First-principles data

- wurtzite GaN with 25% Be and 25% Si on the cation sublattice, σ = 0, single SQS configuration, Ga24Be12Si12N48: r²SCAN (remark: the same calculation in r2SCAN+rVV10 missed its lab check) in-plane optical dielectric constant (perpendicular to c) 4.87, out-of-plane optical dielectric constant (parallel to c) 5.03
- Co-doped m-Hf0.5Zr0.5O2 (P21/c), 3.12 cat% Co, with 1.56% compensating O vacancies, σ = 0, single SQS configuration, Zr16Hf15CoO63: GGA-PBEsol (remark: not checked against measurements) ΔE vs. Pca2_1 -56.2 meV per formula unit
- amorphous InGaZnO4 (cooled at 270 K/ps), O atom (bonded to 2 Ga and 1 Zn at 1.89 to 2.03 Å), defect-free, quenched sample 7: r²SCAN (remark: such values missed their lab check; a learned potential made the glass; the sign means little, as η is near 1) ¹⁷O quadrupole coupling constant (C_Q) 5.01 MHz, asymmetry ηQ of the quadrupole coupling tensor 0.95
- F_O defect in a-Ga-Zn-O (Ga/Zn = 5/1), in place of an O atom that had three Ga neighbors at 1.84, 1.92 and 1.96 Å, Fermi level at the bottom of the conduction band, with 1/2 F2 and 1/2 O2 as references: DD-PBE0 (remark: a learned potential made the glass; not checked against measurements; one site in one model) formation energy of the defect in the +1 charge state 0.61 eV, formation energy of the defect in the -1 charge state 0.50 eV
- OH-terminated amorphous Al2O3 (7.2 OH nm⁻²), Cl atom (bonded to Sn; Cl-Sn 2.39 Å; one of 2 alike) of intact adsorbed SnCl4, surface concentration Γ = 0.90 nm⁻²: HSE06 ΔSCF on r²SCAN+rVV10 geometries (remark: its lab check passed, but had no case like this; one small patch, and a learned potential made the glass; the surface is metastable, as it has a lower form) Cl 2p3/2 core-electron binding energy (CEBE) from the adsorbate-free substrate's vacuum level on a scale anchored to one measured line 203.88 eV
- bixbyite In2O3 (space group Ia-3), Tc on the In site, energetically preferred configuration in each charge state: HSE (remark: its two charges lie on unlike sites or axes; not checked against measurements) ε(+2/+1) − Ev 1.25 eV, pressure coefficient of ε(+2/+1) − EV -7 meV/GPa, d[EC − ε(+2/+1)]/dP 44 meV/GPa
- C11b MoSi2(110)/C11b MoSi2(110) interface containing 15.5 × 10¹⁴ O atoms/cm², bottom-to-top order, close-packed directions parallel: RPBE (remark: the same calculation in r2SCAN missed its lab check; an idealized interface; the parted faces rebuild; a small or negative work is unsure; a lower structure may exist) W_sep at the weakest cut -0.07 J m⁻²
- diffusion of the Al interstitial or interstitialcy along the Σ5 (210)[001] symmetric tilt grain boundary in diamond-cubic Si, defect charge state +1: DD-PBE0 (remark: not checked against measurements; no finite-size charge correction) migration barrier Em, [001] direction 0.59 eV, migration barrier Em, [1-20] direction 1.49 eV
- Ti(N(CH3)2)2Cp adsorbed on N/Ti-terminated TiN(100): r²SCAN+rVV10//rev-vdW-DF2 (remark: the same calculation in rev-vdW-DF2 missed its lab check) formation energy relative to Ti(s), CH4(g), NH3(g) and H2(g) 6.33 eV
- reaction Ru(EtCp)(dmpd)* → Ru(EtCp)* + dmpd* on Ru(10-15), dmpd: 2,4-dimethylpentadienyl: r²SCAN+rVV10//rev-vdW-DF2 (remark: the same calculation in rev-vdW-DF2 missed its lab check; the barrier may be far too high, as the path may not begin at the reactant's lowest pose) ETS − EIS, with the adsorbed reactant as initial state 0.57 eV, transition-state energy referenced to the vapor-phase reactant -4.13 eV
- polar orthorhombic (Pca21) Hf0.5Zr0.5O2 with B on 6.25% of the cation sites and compensating vacancies on 1.56% of the O sites, σ = 0, single SQS configuration, Hf15Zr15B2O63: r²SCAN+rVV10 effective coordination number of B 3.0, d_mean(B), bond length 1.382 Å, effective coordination number of Hf 6.6, d_mean(Hf), bond length 2.126 Å, effective coordination number of Zr 6.5, d_mean(Zr), bond length 2.136 Å
- a-In–Ga–Zn–O with cation ratio In:Ga:Zn = 2:1:3, O atom (bonded to 1 In and 3 Zn; 3.20 Å from the defect) at an O vacancy (charge 0; the missing O was bonded to 1 In and 2 Zn; nearest metals In at 1.2 Å, Zn at 2.3 Å, Zn at 2.4 Å, In at 3.0 Å and Zn at 3.1 Å): HSE06 on r²SCAN geometries (remark: such values missed their lab check; a learned potential made the glass; includes a lasting rearrangement of the glass) ¹⁷O quadrupole coupling constant (C_Q) -1.53 MHz